Hf2ZrS4Te2 [C2/m], sheet, 1 layer by rVV10 -> enthalpy of formation -1.28 eV per atom
Sc3Cu [Pnma] by r²SCAN -> enthalpy of formation -0.16 eV per atom
Co$_{2}$Ge$_{3}$ [C2/c, No. 15] by GGA-PBEsol -> enthalpy of formation -0.20 eV per atom
Al$_{4}$Ga$_{6}$AsN$_{3}$P$_{6}$ [C2, No. 5] by PET-OMAD-S (machine-learned potential) -> enthalpy of formation -0.46 eV per atom
AlGa$_{2}$Mn$_{3}$ [Cmmm, No. 65] by PET-OMat-S (machine-learned potential) -> enthalpy of formation -0.20 eV per atom
La4Sn3PbO4 [I4mm] by r²SCAN -> enthalpy of formation -2.36 eV per atom
In3SbTe2 [C2/c] by SevenNet-l3i5 (machine-learned potential) -> enthalpy of formation -0.22 eV per atom
VTi$_{3}$Hf$_{3}$N$_{7}$ [R3m, No. 160] by r2SCAN+D3(BJ)-ATM+SOC (remark: doubtful: it includes the strain energy of another functional's geometry) -> enthalpy of formation -1.82 eV per atom
Sn$_{2}$Ni$_{2}$Sr$_{2}$N [C2/m, No. 12] by HSE (remark: doubtful: it includes the strain energy of another functional's geometry) -> enthalpy of formation -0.45 eV per atom
In$_{2}$AuPd$_{8}$ [Immm, No. 71] by GGA-PBEsol -> enthalpy of formation -0.26 eV per atom
MoZrTi$_{2}$Te$_{8}$ [P2/m, No. 10] by rVV10 (remark: not the ground state) -> enthalpy of formation -0.52 eV per atom
Rh$_{2}$Cr [I4/mmm, No. 139] by PET-OMat-S (machine-learned potential) -> enthalpy of formation -0.10 eV per atom
V2WSi3Ge3 [C2] by r²SCAN -> enthalpy of formation -0.18 eV per atom
Ir$_{2}$Sr$_{2}$Si$_{5}$Ge [Amm2, No. 38] by PET-MAD-S 1.6 (machine-learned potential) -> enthalpy of formation -0.65 eV per atom
Sn$_{3}$InAg [C2/m, No. 12] by DFT-LDA (remark: doubtful: it includes the strain energy of another functional's geometry) -> enthalpy of formation 0.12 eV per atom
BiGaO3 [Pmc21] by MACE-MPA-0+D3(BJ) (machine-learned potential) -> enthalpy of formation -1.76 eV per atom